compound & space group & case & theory & volume [Å³/atom] \\
\hline
InGa2Al2N5 & Cm & +2.4% uniaxial strain along [001] & GGA-PBEsol & 11.8 \\
Pb$_2$SbBr & P3m1 & (0001) plane strained biaxially by -0.75% & PET-OMat-S (machine-learned potential) & 39.3 \\